Calculated properties

1. Sn$_{4}$Cu$_{4}$Ca$_{3}$ (Immm, no. 71): r2SCAN electrons per atom (filled shells, Cu 3d) 9.8, band centre from the Fermi level (filled shells, Cu 3d) -2.88 eV, electrons per atom (filled shells, Sn 5s) 1.6, band centre from the Fermi level (filled shells, Sn 5s) -7.32 eV, electrons per atom (filled shells, Sn 5p) 3.6, band centre from the Fermi level (filled shells, Sn 5p) -2.19 eV
2. AgSO$_{3}$F (C2/m, no. 12): r2SCAN+rVV10 electrons per atom (filled shells, Ag 4d) 9.9, band centre from the valence band top (filled shells, Ag 4d) -0.85 eV, electrons per atom (filled shells, S 3p) 1.3, band centre from the valence band top (filled shells, S 3p) -7.20 eV, electrons per atom (filled shells, O 2p) 4.9, band centre from the valence band top (filled shells, O 2p) -3.99 eV
3. Ir4Ge5 (P21/m): r2SCAN electrons per atom (filled shells, Ir 5d) 8.1, band centre from the Fermi level (filled shells, Ir 5d) -3.17 eV, electrons per atom (filled shells, Ge 4s) 1.4, band centre from the Fermi level (filled shells, Ge 4s) -9.46 eV, electrons per atom (filled shells, Ge 4p) 2.6, band centre from the Fermi level (filled shells, Ge 4p) -4.52 eV
4. Zn$_{2}$KCs$_{2}$F$_{7}$ (I4/mmm, no. 139): r2SCAN electrons per atom (filled shells, Cs 5p) 5.9, band centre from the valence band top (filled shells, Cs 5p) -5.87 eV, electrons per atom (filled shells, K 3p) 6.0, band centre from the valence band top (filled shells, K 3p) -10.45 eV, electrons per atom (filled shells, Zn 3d) 10, band centre from the valence band top (filled shells, Zn 3d) -3.18 eV
5. V$_{2}$S$_{3}$ (P-1, no. 2): r2SCAN electrons per atom (filled shells, V 3d) 3.7, band centre from the Fermi level (filled shells, V 3d) -2.35 eV, electrons per atom (filled shells, S 3p) 4.6, band centre from the Fermi level (filled shells, S 3p) -3.81 eV
6. Sr2Ir12Si7 (P-3): r2SCAN electrons per atom (filled shells, Ir 5d) 8.1, band centre from the Fermi level (filled shells, Ir 5d) -3.10 eV, electrons per atom (filled shells, Si 3p) 2.8, band centre from the Fermi level (filled shells, Si 3p) -4.59 eV
7. MoLaO$_{4}$ (C2/c, no. 15): r2SCAN+U electrons per atom (filled shells, O 2p) 4.8, band centre from the valence band top (filled shells, O 2p) -3.85 eV
8. NiZrGe (P2$_{1}$/m, no. 11): r2SCAN electrons per atom (filled shells, Zr 4d) 3.1, band centre from the Fermi level (filled shells, Zr 4d) -2.63 eV, electrons per atom (filled shells, Ni 3d) 8.9, band centre from the Fermi level (filled shells, Ni 3d) -2.21 eV, electrons per atom (filled shells, Ge 4s) 1.3, band centre from the Fermi level (filled shells, Ge 4s) -9.60 eV
9. CsCdH (Cmcm): r2SCAN+rVV10 electrons per atom (filled shells, Cs 5p) 6.0, band centre from the Fermi level (filled shells, Cs 5p) -10.58 eV, electrons per atom (filled shells, Cd 4d) 10, band centre from the Fermi level (filled shells, Cd 4d) -9.20 eV, electrons per atom (filled shells, H 1s) 1.6, band centre from the Fermi level (filled shells, H 1s) -3.84 eV
10. V$_{4}$GeC$_{2}$Sb (P-6m2, no. 187): r2SCAN electrons per atom (filled shells, V 3d) 3.9, band centre from the Fermi level (filled shells, V 3d) -2.64 eV, electrons per atom (filled shells, Ge 4s) 1.5, band centre from the Fermi level (filled shells, Ge 4s) -8.99 eV, electrons per atom (filled shells, Ge 4p) 2.9, band centre from the Fermi level (filled shells, Ge 4p) -3.49 eV
11. SnIn$_{3}$Ba$_{2}$ (Cm, no. 8): r2SCAN electrons per atom (filled shells, Sn 5s) 1.5, band centre from the Fermi level (filled shells, Sn 5s) -7.17 eV, electrons per atom (filled shells, Sn 5p) 3.2, band centre from the Fermi level (filled shells, Sn 5p) -2.14 eV
12. FeNiAgF$_{6}$ (P-31c, no. 163): r2SCAN+U electrons per atom (filled shells, F 2p) 5.7, band centre from the valence band top (filled shells, F 2p) -4.44 eV
13. AuPd$_{3}$Ca$_{2}$As$_{4}$ (P-4m2, no. 115): r2SCAN electrons per atom (filled shells, As 4p) 3.9, band centre from the Fermi level (filled shells, As 4p) -3.77 eV
14. C12H12B2N4 (P21/c): r2SCAN+rVV10 electrons per atom (filled shells, N 2p) 4.0, band centre from the valence band top (filled shells, N 2p) -5.66 eV
15. Bi2Sb2Po3Se3 (R3m): r2SCAN+rVV10 electrons per atom (filled shells, Po 6p) 4.1, band centre from the valence band top (filled shells, Po 6p) -2.44 eV, electrons per atom (filled shells, Se 4p) 4.6, band centre from the valence band top (filled shells, Se 4p) -2.79 eV
16. Fe2CoIr5 (I4/mmm): r2SCAN electrons per atom (filled shells, Fe 3d) 6.5, band centre from the Fermi level (filled shells, Fe 3d) -3.55 eV, electrons per atom (filled shells, Co 3d) 7.6, band centre from the Fermi level (filled shells, Co 3d) -2.61 eV, electrons per atom (filled shells, Ir 5d) 8.0, band centre from the Fermi level (filled shells, Ir 5d) -3.51 eV